DFT results

We ran r2SCAN on a complex of an O vacancy with extra H and F near the SiO2/InGaZnO4 interface (both amorphous, model 2) (d_int = 1.7 Å (in a-SiO2, from interface #1)) (remark: one site in one model; includes a wider rearrangement of the stack; the defect moves or rebonds away from this site; not checked against measurements) and found that its binding energy (positive if bound) relative to a free H atom and a free F atom (charge +2 before and after) is 8.15 eV, its binding energy (positive if bound) relative to a free H atom and a free F atom (Fermi level at the VBM of amorphous InGaZnO4) is 8.15 eV and its binding energy (positive if bound) relative to a free H atom and a free F atom (Fermi level at mid-gap of amorphous InGaZnO4) is 8.15 eV.